Calculated properties

Rh2SnV (I4/mmm), -0.5% biaxial strain in the (001) plane by GGA-PBEsol → electronic DOS in a window of about ±0.2 eV centered on the Fermi energy 0.814 states/eV per atom, mean carrier speed at the Fermi energy 2.231 10⁵ m/s, spin polarization ratio near the Fermi energy 71.31 %, largest local spin magnetic moment μ_spin 1.020 Bohr magnetons, strain-induced change in total energy 0.713 meV/atom, mean in-plane stress σ_∥ (positive = tensile) -1.468 GPa
AgNi (P4/mmm) by EAM (force field) → modulus of rigidity (Hill average) 37.53 GPa, E_VRH 102.5 GPa, elastic stiffness c11 188.4 GPa, elastic stiffness c12 80.05 GPa, elastic stiffness c13 115.0 GPa, elastic stiffness c33 147.2 GPa
Pd3Pt3GeSi2 (P-6) by r2SCAN+rVV10 → electronic DOS in a window of about ±0.2 eV centered on the Fermi energy 0.175 states/eV per atom
ZrTe2 (zirconium(IV) telluride), two-dimensional (2D) nanosheet, +1% uniaxial strain along a shortest lattice vector by MS2 → electronic DOS in a window of about ±0.2 eV centered on the Fermi energy 0.263 states/eV per atom
GaSc5N6 (P-6m2), +3% uniaxial strain along [0001], other dimensions held by HSE06 hybrid DFT → calculated smallest direct gap 2.245 eV
Co3InO6 (R3) by PET-OMat-S (machine-learned potential) → cell volume per atom 10 Å^3/atom
Se4SnTa (P-3m1) by PBE+D3(BJ) → crystal density 7.306 g/cc, average distance from each atom to its closest neighbor 2.657 Å, a-axis lattice constant 3.648 Å, lattice parameter c 12.14 Å, average of the 6 shortest interatomic distances from the Ta site 2.632 Å
HfMo2O8V (P-4m2) by optB88-vdW → total magnetic moment per atom 0.1 μB per atom